First-principles data

When NbNi4Ga4 (space group P63/mmc) is calculated with PBEsol, at 300 K with vibrations, the V(300 K) from PBEsol including phonons is 13.60 Å³/atom.